Computed values

According to BEEF-vdW, InGaAsSb (space group P4/mmm) has a V/N of 25.1 A^3/atom. At the r2SCAN meta-GGA level, KHSe (space group P21/m) (remark: doubtful: it relaxed to a cell whose proportions differ from the given one's by over 8%; without LO-TO splitting) shows a maximum zone-center phonon frequency (no LO-TO splitting) of 2375 cm^-1. According to r2SCAN+D4, BeCd3SeTe3 (space group Cm) (remark: doubtful: it includes the strain energy of another functional's geometry) has an E_form of -0.52 eV atom⁻¹. According to HSE06+D3, C4H6O2Se2 (space group P-1) (lattice fixed to that of C4H6O2S2) has a nearest-neighbor distance averaged over all atoms of 1.223 Å and a Se-site bond distance averaged over the first neighbor shell of 1.955 Å.